First-principles data

Compound	System	Functional	Remark	ΔH(298 K) of reaction [eV]
W(CH₃)₆(g) + 3 CH₃OH(g) → W(s) + 3 HCHO(g) + 6 CH₄(g)	-	ωB97M(2) with measured sublimation enthalpies	the same calculation in ωB97M-V missed its lab check	-4.20
reaction Cu(P(CH3)3)Cp(g) + 1/2 CH3CH2OH(g) → Cu(s) + CpH(g) + P(CH3)3(g) + 1/2 CH3CHO(g)	-	ωB97M-V with measured sublimation enthalpies	this method missed its lab check	0.13
the reaction Ru(C2H5)Cp(CO)2(g) + 71/8 O2(g) → Ru(s) + 9 CO2(g) + 13/4 H2(g) + 7/4 H2O(g)	-	CCSD(T) with measured sublimation enthalpies	-	-38.48
the reaction Ni(dmap)2(g) + CH3CH(CH3)OH(g) → Ni(s) + CH3C(CH3)O(g) + 2 HCN(g) + 2 CO(g) + 6 CH4(g)	dmap: 1-dimethylamino-2-propoxide	ωB97M(2) with measured sublimation enthalpies	the same calculation in ωB97M-V missed its lab check	1.79
the reaction Ni(iPr-dad)2(g) + 1/2 [AlCl3]2(g) + 3/2 H2(g) → NiAl(s) + 2 iPr-dad(g) + 3 HCl(g)	iPr-dad: 1,4-diisopropyl-1,4-diazabutadiene	ωB97M(2) with measured sublimation enthalpies and rev-vdW-DF2's formation energy of the solid	the same calculation in ωB97M-V missed its lab check	3.01
reaction 5 MoOCl4(g) + 8 SiH3N(CH3)2(g) → Mo5Si3(s) + 5 SiCl4(g) + 3 CH3NCH2(g) + 5 HCN(g) + 5 CO(g) + 26 H2(g)	-	ωB97M(2) with measured sublimation enthalpies and rev-vdW-DF2's formation energy of the solid	the same calculation in ωB97M-V missed its lab check	-0.33
reaction Rh(acac)(cod)(g) + 67/2 O3(g) → Rh(s) + 13 CO2(g) + 67/2 O2(g) + 19/2 H2O(g)	acac: acetylacetonate, cod: 1,5-cyclooctadiene	CCSD(T) with measured sublimation enthalpies	-	-125.93
reaction Ni(CH2CHCH2)Cp(g) + 3/2 Si2H6(g) → NiSi2(s) + CpH(g) + SiH3CH2CHCH2(g) + 5/2 H2(g)	-	ωB97M(2) with measured sublimation enthalpies and rev-vdW-DF2's formation energy of the solid	the same calculation in ωB97M-V missed its lab check	-1.12
reaction 1/2 [Cu(iPr-amd)]2(g) + 2 Al(CH3)3(g) → CuAl(s) + Al(iPr-amd)(CH3)2(g) + 1/2 CH2CCH2(g) + 5/2 CH4(g)	iPr-amd: N,N'-diisopropylacetamidinate	ωB97M(2) with measured sublimation enthalpies and rev-vdW-DF2's formation energy of the solid	the same calculation in ωB97M-V missed its lab check	-2.22
reaction Pt(MeCp)(CH3)3(g) + 41/4 O2(g) → Pt(s) + 9 CO2(g) + 11/2 H2(g) + 5/2 H2O(g)	-	CCSD(T) with measured sublimation enthalpies	-	-44.64
reaction Ir(CH2CHCH2)(CO)3(g) + 7/2 H2(g) → Ir(s) + 3 CO(g) + 3 CH4(g)	-	ωB97M(2) with measured sublimation enthalpies	the same calculation in ωB97M-V missed its lab check	-1.24
reaction Co(iPr-dad)2(g) + 4 SiH3Cl(g) → CoSi2(s) + 2 CH3CCH(g) + 2 SiCl2(g) + 3 C2H4(g) + 4 HCN(g) + 10 H2(g)	iPr-dad: 1,4-diisopropyl-1,4-diazabutadiene	ωB97M(2) with measured sublimation enthalpies and rev-vdW-DF2's formation energy of the solid	the same calculation in ωB97M-V missed its lab check	12.57
reaction Mo(C6H6)2(g) + 2 SiH2I2(g) → MoSi2(s) + 6 C2H2(g) + 2 H2(g) + 4 I(g)	-	CCSD(T) with measured sublimation enthalpies and rev-vdW-DF2's formation energy of the solid	-	15.91
reaction TiCpCl3(g) + 7/4 Si2H6(g) → TiSi2(s) + 3/2 SiCl2(g) + 5/2 C2H2(g) + 21/4 H2(g)	-	ωB97M-V with measured sublimation enthalpies and rev-vdW-DF2's formation energy of the solid	this method missed its lab check	6.16
reaction MoCl₅(g) + 5/2 CH₃OH(g) → Mo(s) + 5/2 HCHO(g) + 5 HCl(g)	-	ωB97M(2) with measured sublimation enthalpies	the same calculation in ωB97M-V missed its lab check	1.80